Simulation summary

Q: What does r2SCAN with a full core hole give for an O atom (of a hydroxyl; neighbours Ga at 1.90 Å (which has 4 O), Zn at 2.00 Å (5 O); H at 1.000 Å; 1.0 Å from the defect) at interstitial H (charge +1; as a hydroxyl; nearest metals Ga at 2.2 Å, Ga at 2.4 Å, Zn at 2.5 Å, In at 3.0 Å and In at 3.0 Å) in amorphous InGaZnO_x (In/Ga/Zn molar ratio 3/2/1) (remark: such values missed their lab check; a learned potential made the glass)?
A: The shift in the O K-edge absorption threshold with respect to the same atom without the defect is 1.83 eV and the centre-of-gravity shift of the O K-edge absorption spectrum with respect to the same atom in the defect-free cell is 1.07 eV.

Task: estimate the r2SCAN with a full core hole result for the O atom (of those within 4 Å) whose 1s level changes most at an O vacancy (charge +2) in glassy Ga2O3 (remark: such values missed their lab check; a learned potential made the glass; some sites aren't minima in HSE06; some sites include a lasting rearrangement of the glass).
Answer: mean shift of the O K-edge absorption onset relative to the same atom in the defect-free structure (39 sites) -0.01 eV, ΔE_onset (O K-edge XAS, same atom with defect minus without, min over 39 sites) -2.52 eV, edge-onset shift ΔE in the O K-edge absorption spectrum versus the same atom in the defect-free host, highest of 39 sites 0.96 eV, standard deviation (1σ) of the O K-edge absorption onset shift over 39 sites 0.61 eV, O K-edge XAS onset shift versus the same atom in the defect-free cell, averaged over 34 sites with 3 Ga neighbours 0.12 eV and O K-edge XAS onset shift versus the same atom in the defect-free cell, averaged over 3 sites with 4 Ga neighbours -0.39 eV

Task: estimate the r2SCAN with half a core hole result for a hydroxyl's O at interstitial H (charge +1) in a-InGaZnO4 (cooling rate 270 K/ps) (remark: such values missed their lab check; a learned potential made the glass; some sites include a lasting rearrangement of the glass).
Answer: edge-onset shift ΔE in the O K-edge absorption spectrum versus the same atom in the defect-free host, highest of 36 sites 2.95 eV, standard deviation (1σ) of the O K-edge absorption onset shift over 36 sites 0.44 eV, chemical shift of the O K-edge NEXAFS onset from the same atom's defect-free value, mean across the 7 sites with 2 In and 1 Zn in the first coordination shell 1.97 eV, chemical shift of the O K-edge NEXAFS onset from the same atom's defect-free value, mean across the 4 sites with 1 In and 1 Ga in the first coordination shell 2.21 eV, shift of the O K-edge absorption onset relative to the same atom without the defect, mean over the 6 sites bonded to 1 In, 1 Ga and 1 Zn 2.08 eV and chemical shift of the O K-edge NEXAFS onset from the same atom's defect-free value, mean across the 6 sites with 1 In and 2 Zn in the first coordination shell 2.03 eV

Q: What does LAK with a full core hole on r2SCAN geometries give for an O atom (neighbours Zn at 1.83 Å (which has 3 O), Zn at 1.96 Å (4 O), Zn at 2.02 Å (4 O), In at 2.40 Å (6 O); 2.82 Å from the defect) at an O vacancy (charge +2; the missing O was bonded to 1 Ga and 3 Zn; nearest metals Zn at 2.2 Å, Ga at 2.2 Å, Zn at 2.2 Å, Zn at 2.6 Å and Ga at 3.2 Å) in amorphous InGaZnO_x (In/Ga/Zn molar ratio 2/1/3) (remark: such values missed their lab check; a learned potential made the glass; includes a lasting rearrangement of the glass)?
A: The shift in the O K-edge absorption threshold with respect to the same atom without the defect is -0.14 eV and the centre-of-gravity shift of the O K-edge absorption spectrum with respect to the same atom in the defect-free cell is 0.03 eV.

Q: What does r2SCAN with half a core hole give for an O atom (neighbours In at 2.12 Å (which has 6 O), In at 2.15 Å (4 O), In at 2.22 Å (6 O), In at 2.33 Å (5 O); 2.38 Å from the defect) at an O vacancy (charge 0; the missing O was bonded to 4 In; nearest metals In at 1.6 Å, In at 1.9 Å, In at 2.0 Å, In at 2.7 Å and In at 3.6 Å) in amorphous InGaZnO_x (In/Ga/Zn molar ratio 4/1/1) (remark: such values missed their lab check; a learned potential made the glass)?
A: The shift in the O K-edge absorption threshold with respect to the same atom without the defect is -0.84 eV and the centre-of-gravity shift of the O K-edge absorption spectrum with respect to the same atom in the defect-free cell is -0.44 eV.

Task: estimate the r2SCAN with half a core hole result for an O atom (neighbours Zn at 1.90 Å (which has 4 O), Zn at 1.94 Å (3 O), Zn at 2.01 Å (4 O), Zn at 2.06 Å (3 O); 2.82 Å from the defect) at an O vacancy (charge 0; the missing O was bonded to 4 Zn; nearest metals Zn at 1.5 Å, Zn at 1.7 Å, Zn at 2.0 Å, Zn at 2.1 Å and Zn at 2.8 Å) in amorphous gallium zinc oxide with an atomic Ga:Zn ratio of 1:5 (remark: such values missed their lab check; a learned potential made the glass).
Answer: shift in the O K-edge absorption threshold with respect to the same atom without the defect -0.38 eV and centre-of-gravity shift of the O K-edge absorption spectrum with respect to the same atom in the defect-free cell -0.12 eV

Q: What does LAK with a full core hole on r2SCAN geometries give for an O atom (neighbours Zn at 1.90 Å (which has 4 O), Zn at 1.92 Å (4 O), Zn at 1.96 Å (4 O), Zn at 2.34 Å (4 O); 2.35 Å from the defect) at an O vacancy (charge 0; the missing O was bonded to 1 Ga and 3 Zn; nearest metals Zn at 1.5 Å, Ga at 1.6 Å, Zn at 2.0 Å, Zn at 2.7 Å and Zn at 3.5 Å) in amorphous InGaZnO_x (In/Ga/Zn molar ratio 1/3/6) (remark: such values missed their lab check; a learned potential made the glass)?
A: The shift in the O K-edge absorption threshold with respect to the same atom without the defect is -0.20 eV and the centre-of-gravity shift of the O K-edge absorption spectrum with respect to the same atom in the defect-free cell is -0.19 eV.

Task: estimate the r2SCAN with half a core hole result for an O atom (of a hydroxyl; neighbours Zn at 2.04 Å (which has 4 O), In at 2.17 Å (6 O), In at 2.24 Å (5 O); H at 0.979 Å; 0.98 Å from the defect) at interstitial H (charge +1; as a hydroxyl; nearest metals Zn at 2.5 Å, In at 2.5 Å, In at 2.7 Å, In at 2.7 Å and In at 2.8 Å) in amorphous In-Zn oxide (In:Zn = 1:2) (remark: such values missed their lab check; a learned potential made the glass).
Answer: shift in the O K-edge absorption threshold with respect to the same atom without the defect 2.34 eV and centre-of-gravity shift of the O K-edge absorption spectrum with respect to the same atom in the defect-free cell 1.59 eV

Q: What does LAK with a full core hole on r2SCAN geometries give for an O atom (of a hydroxyl; neighbours Ga at 1.95 Å (which has 5 O), Ga at 2.06 Å (5 O), In at 2.39 Å (6 O); H at 0.973 Å; 0.97 Å from the defect) at interstitial H (charge +1; as a hydroxyl; nearest metals Ga at 2.3 Å, Ga at 2.4 Å, In at 2.8 Å, Ga at 3.0 Å and Ga at 3.0 Å) in amorphous indium gallium oxide with an atomic In:Ga ratio of 1:2 (remark: such values missed their lab check; a learned potential made the glass)?
A: The shift in the O K-edge absorption threshold with respect to the same atom without the defect is 1.87 eV and the centre-of-gravity shift of the O K-edge absorption spectrum with respect to the same atom in the defect-free cell is 0.57 eV.

Task: estimate the LAK with a full core hole on r2SCAN geometries result for an O atom (neighbours Ga at 1.88 Å (which has 4 O), Ga at 1.93 Å (4 O), In at 2.31 Å (6 O); 2.22 Å from the defect) at an O vacancy (charge +2; the missing O was bonded to 1 Ga and 2 Zn; nearest metals Ga at 2.2 Å, Zn at 2.4 Å, Zn at 2.6 Å, Ga at 3.2 Å and Ga at 3.5 Å) in amorphous InGaZnO_x (In/Ga/Zn molar ratio 1/4/1) (remark: such values missed their lab check; a learned potential made the glass; includes a lasting rearrangement of the glass).
Answer: shift in the O K-edge absorption threshold with respect to the same atom without the defect -0.47 eV and centre-of-gravity shift of the O K-edge absorption spectrum with respect to the same atom in the defect-free cell 0.20 eV

Task: estimate the r2SCAN with half a core hole result for an O atom (neighbours Ga at 1.90 Å (which has 4 O), Zn at 2.10 Å (4 O), In at 2.22 Å (5 O), In at 2.26 Å (6 O); 2.76 Å from the defect) at an O vacancy (charge +2; the missing O was bonded to 2 In, 1 Ga and 1 Zn; nearest metals Zn at 2.2 Å, In at 2.3 Å, In at 2.3 Å, Ga at 2.9 Å and Ga at 3.2 Å) in amorphous In-Ga-Zn oxide (In:Ga:Zn = 1:3:2) (remark: such values missed their lab check; a learned potential made the glass).
Answer: shift in the O K-edge absorption threshold with respect to the same atom without the defect -0.86 eV and centre-of-gravity shift of the O K-edge absorption spectrum with respect to the same atom in the defect-free cell -0.23 eV

Task: estimate the r2SCAN with a full core hole result for an O atom (neighbours Ga at 1.77 Å (which has 3 O), Zn at 1.98 Å (4 O), Zn at 2.04 Å (4 O); 3.35 Å from the defect) at an O vacancy (charge +2; the missing O was bonded to 1 Ga and 2 Zn; nearest metals Zn at 1.7 Å, Ga at 2.6 Å, Zn at 3.1 Å, Zn at 3.2 Å and Ga at 3.3 Å) in amorphous Ga-Zn oxide (Ga:Zn = 1:2) (remark: such values missed their lab check; a learned potential made the glass).
Answer: shift in the O K-edge absorption threshold with respect to the same atom without the defect -1.30 eV and centre-of-gravity shift of the O K-edge absorption spectrum with respect to the same atom in the defect-free cell -0.30 eV

Q: What does r2SCAN with a full core hole give for an O atom (neighbours In at 2.06 Å (which has 5 O), In at 2.12 Å (6 O), In at 2.15 Å (6 O); 3.86 Å from the defect) at an O vacancy (charge +2; the missing O was bonded to 4 In; nearest metals In at 2.1 Å, In at 2.1 Å, In at 2.6 Å, In at 3.0 Å and In at 3.5 Å) in glassy In2O3 (remark: such values missed their lab check; a learned potential made the glass)?
A: The shift in the O K-edge absorption threshold with respect to the same atom without the defect is -0.21 eV and the centre-of-gravity shift of the O K-edge absorption spectrum with respect to the same atom in the defect-free cell is 0.29 eV.

Task: estimate the r2SCAN with a full core hole result for an O atom (neighbours Ga at 1.83 Å (which has 4 O), Ga at 1.88 Å (5 O), Ga at 1.91 Å (4 O); 3.2 Å from the defect) at an O vacancy (charge 0; the missing O was bonded to 2 Ga and 1 Zn; nearest metals Ga at 1.5 Å, Ga at 1.6 Å, Zn at 3.3 Å, Ga at 3.3 Å and Ga at 3.5 Å) in amorphous gallium zinc oxide with an atomic Ga:Zn ratio of 2:1 (remark: such values missed their lab check; a learned potential made the glass).
Answer: shift in the O K-edge absorption threshold with respect to the same atom without the defect -0.04 eV and centre-of-gravity shift of the O K-edge absorption spectrum with respect to the same atom in the defect-free cell 0.25 eV

Q: What does LAK with a full core hole on r2SCAN geometries give for an O atom (neighbours Zn at 1.97 Å (which has 4 O), In at 2.11 Å (4 O), In at 2.17 Å (6 O); 2.33 Å from the defect) at an O vacancy (charge +2; the missing O was bonded to 3 In and 1 Zn; nearest metals In at 2.1 Å, In at 2.2 Å, Zn at 2.3 Å, In at 2.7 Å and Zn at 3.2 Å) in amorphous indium zinc oxide with an atomic In:Zn ratio of 2:1 (remark: such values missed their lab check; a learned potential made the glass; includes a lasting rearrangement of the glass)?
A: The shift in the O K-edge absorption threshold with respect to the same atom without the defect is -0.28 eV and the centre-of-gravity shift of the O K-edge absorption spectrum with respect to the same atom in the defect-free cell is -0.75 eV.

Q: What does r2SCAN with half a core hole give for an O atom (neighbours Ga at 1.88 Å (which has 4 O), In at 2.07 Å (4 O), Zn at 2.09 Å (4 O), Ga at 2.11 Å (5 O); 2.47 Å from the defect) at an O vacancy (charge +2; the missing O was bonded to 2 In, 1 Ga and 1 Zn; nearest metals Ga at 2.1 Å, In at 2.3 Å, Zn at 2.6 Å, In at 3.1 Å and Zn at 3.3 Å) in amorphous InGaZnO_x (In/Ga/Zn molar ratio 1/2/1) (remark: such values missed their lab check; a learned potential made the glass)?
A: The shift in the O K-edge absorption threshold with respect to the same atom without the defect is -0.57 eV and the centre-of-gravity shift of the O K-edge absorption spectrum with respect to the same atom in the defect-free cell is -0.42 eV.

Task: estimate the LAK with a full core hole on r2SCAN geometries result for an O atom (neighbours Ga at 1.84 Å (which has 4 O), Zn at 1.87 Å (3 O), Zn at 1.91 Å (4 O); 3.33 Å from the defect) at an O vacancy (charge 0; the missing O was bonded to 2 In and 1 Zn; nearest metals In at 1.9 Å, Zn at 2.3 Å, Zn at 2.6 Å, In at 2.7 Å and Zn at 3.2 Å) in amorphous In-Ga-Zn oxide (In:Ga:Zn = 2:1:2) (remark: such values missed their lab check; a learned potential made the glass; it may ionize in a larger cell).
Answer: shift in the O K-edge absorption threshold with respect to the same atom without the defect 0.01 eV and centre-of-gravity shift of the O K-edge absorption spectrum with respect to the same atom in the defect-free cell 0.32 eV

Task: estimate the r2SCAN with half a core hole result for an O atom (neighbours In at 2.09 Å (which has 6 O), In at 2.19 Å (6 O), In at 2.20 Å (6 O), In at 2.30 Å (5 O); 2.88 Å from the defect) at an O vacancy (charge +2; the missing O was bonded to 4 In; nearest metals In at 1.8 Å, In at 2.3 Å, In at 2.5 Å, In at 2.8 Å and Ga at 3.5 Å) in amorphous indium gallium oxide with an atomic In:Ga ratio of 2:1 (remark: such values missed their lab check; a learned potential made the glass; includes a lasting rearrangement of the glass).
Answer: shift in the O K-edge absorption threshold with respect to the same atom without the defect -0.05 eV and centre-of-gravity shift of the O K-edge absorption spectrum with respect to the same atom in the defect-free cell -0.15 eV

Q: What does r2SCAN with a full core hole give for an O atom (neighbours Ga at 1.81 Å (which has 4 O), Ga at 1.84 Å (4 O), Ga at 2.04 Å (3 O); 2.94 Å from the defect) at an O vacancy (charge 0; the missing O was bonded to 4 Ga; nearest metals Ga at 1.5 Å, Ga at 2.0 Å, Ga at 2.3 Å, Ga at 2.4 Å and Ga at 3.3 Å) in amorphous indium gallium oxide with an atomic In:Ga ratio of 1:5 (remark: such values missed their lab check; a learned potential made the glass)?
A: The shift in the O K-edge absorption threshold with respect to the same atom without the defect is -0.95 eV and the centre-of-gravity shift of the O K-edge absorption spectrum with respect to the same atom in the defect-free cell is -0.33 eV.

Task: estimate the LAK with a full core hole on r2SCAN geometries result for an O atom (neighbours Zn at 1.92 Å (which has 4 O), In at 2.06 Å (5 O), In at 2.18 Å (5 O), In at 2.59 Å (4 O); 3.6 Å from the defect) at an O vacancy (charge 0; the missing O was bonded to 2 In, 1 Ga and 1 Zn; nearest metals In at 1.7 Å, In at 1.9 Å, Zn at 2.6 Å, Ga at 3.2 Å and Ga at 3.3 Å) in amorphous InGaZnO_x (In/Ga/Zn molar ratio 5/1/3) (remark: such values missed their lab check; a learned potential made the glass).
Answer: shift in the O K-edge absorption threshold with respect to the same atom without the defect -0.72 eV and centre-of-gravity shift of the O K-edge absorption spectrum with respect to the same atom in the defect-free cell 0.17 eV

Task: estimate the LAK with a full core hole on r2SCAN geometries result for an O atom (neighbours Ga at 1.91 Å (which has 4 O), Ga at 2.12 Å (4 O), In at 2.15 Å (5 O), In at 2.57 Å (6 O); 2.4 Å from the defect) at an O vacancy (charge 0; the missing O was bonded to 2 In and 2 Ga; nearest metals In at 1.9 Å, Ga at 1.9 Å, Ga at 2.4 Å, In at 2.4 Å and In at 3.6 Å) in amorphous InGaZnO_x (In/Ga/Zn molar ratio 2/3/1) (remark: such values missed their lab check; a learned potential made the glass).
Answer: shift in the O K-edge absorption threshold with respect to the same atom without the defect -0.44 eV and centre-of-gravity shift of the O K-edge absorption spectrum with respect to the same atom in the defect-free cell -0.44 eV

Task: estimate the r2SCAN with half a core hole result for an O atom (neighbours Zn at 1.95 Å (which has 4 O), In at 2.07 Å (5 O), In at 2.14 Å (6 O), In at 2.25 Å (5 O); 2.55 Å from the defect) at an O vacancy (charge 0; the missing O was bonded to 3 In and 1 Zn; nearest metals Zn at 1.6 Å, In at 2.0 Å, In at 2.0 Å, In at 2.9 Å and In at 3.1 Å) in amorphous indium zinc oxide with an atomic In:Zn ratio of 1:1 (remark: such values missed their lab check; a learned potential made the glass).
Answer: shift in the O K-edge absorption threshold with respect to the same atom without the defect -0.51 eV and centre-of-gravity shift of the O K-edge absorption spectrum with respect to the same atom in the defect-free cell -0.11 eV

Q: What does LAK with a full core hole on r2SCAN geometries give for an O atom (neighbours Zn at 1.86 Å (which has 4 O), In at 2.03 Å (5 O), In at 2.12 Å (5 O); 2.11 Å from the defect) at an O vacancy (charge +2; the missing O was bonded to 3 In; nearest metals In at 2.1 Å, In at 2.1 Å, In at 2.7 Å, Zn at 3.0 Å and In at 3.8 Å) in amorphous indium zinc oxide with an atomic In:Zn ratio of 5:1 (remark: such values missed their lab check; a learned potential made the glass)?
A: The shift in the O K-edge absorption threshold with respect to the same atom without the defect is -0.23 eV and the centre-of-gravity shift of the O K-edge absorption spectrum with respect to the same atom in the defect-free cell is -0.18 eV.

Q: What does LAK with a full core hole on r2SCAN geometries give for an O atom (of a hydroxyl; neighbours Ga at 1.86 Å (which has 4 O), Zn at 1.95 Å (4 O); H at 0.973 Å; 0.97 Å from the defect) at interstitial H (charge +1; as a hydroxyl; nearest metals Ga at 2.4 Å, Zn at 2.6 Å, Zn at 2.9 Å, Ga at 3.2 Å and Zn at 3.2 Å) in amorphous gallium zinc oxide with an atomic Ga:Zn ratio of 1:1 (remark: such values missed their lab check; a learned potential made the glass; includes a lasting rearrangement of the glass)?
A: The shift in the O K-edge absorption threshold with respect to the same atom without the defect is 2.06 eV and the centre-of-gravity shift of the O K-edge absorption spectrum with respect to the same atom in the defect-free cell is 0.93 eV.